DFT results

According to PBEsol, a (010)-oriented Pb6Se5 surface (space group C2/m) (12.6 Å thick layer) has a CBM depth below vacuum of 4.31 eV.
According to PBEsol, a (100)-oriented Mn2GaGe surface (space group I4mm) (4.1 Å thick layer) (remark: doubtful) has a surface energy per unit area of 2.07 J m-2.
At the PET-OMat-S (machine-learned potential) level, Sr2Pd4BiSb (space group C2/c) shows a volume of 24.7 Å^3/atom.
At the HSE12 level, Ba4Sc3O10 (space group I4/mmm) shows a density of states N(E) averaged over approximately EF ± 0.4 eV of 0.567 states/eV per atom.
According to r2SCAN, a (11-20) film of PdAgSn2 (approximately 10 Å thick, with Bi on the outermost Sn sites) has a density of states N(E) averaged over approximately EF ± 0.2 eV of 0.390 states/eV per atom.
According to PBEsol+DMFT, a neutral niobium-site vacancy (next to 12 Mn, 3 Nb and 1 Si) in Nb3Mn8Si (space group P3m1) (36-atom host supercell) has a largest long-lived d-shell local moment in the paramagnetic state of 1.437 μB and a largest instantaneous d-electron local moment of 2.471 μB.
At the PBEsol level, a (100)-oriented HfFeNiSi2 surface (space group I-4m2) (7.4 Å thick layer) shows a net spin moment of 0.08 Bohr magnetons per atom.
According to PBEsol, a (010) film of Al2BAs3 (approximately 11 Å thick, indexed in the ordered unit cell, with Sb on the outermost As sites) has an average distance from each atom to its closest neighbor of 2.256 Å, a height difference Δz between the highest and lowest atoms of 10.14 Å and a nearest-neighbor distance between a substituted site and the rest of the film of 2.334 Å.
At the PBEsol level, Zn substituting for Al in Mg3Ag4Al (space group R-3m) (1 in 4) shows a density of states N(E) averaged over approximately EF ± 0.4 eV of 0.269 states/eV per atom.
According to rev-vdW-DF2, a sheet of CuBiSeTe (space group R-3m) (2 monolayers) has an ionization energy of 5.17 eV.
According to HSE06, a (11-20)-oriented Hf6InN surface (space group R-3) (8.4 Å thick layer) has an electron work function of 3.66 eV.
At the r2SCAN level, neutral gallium on the arsenic site (site 3 of 4) in Ga6AlAs4Sb3 (space group P1) (28-atom host supercell) shows a calculated width of the largest electronic gap close to EF of 0.548 eV and a calculated ε(lowest unoccupied) − ε(highest occupied) of 0.000 eV.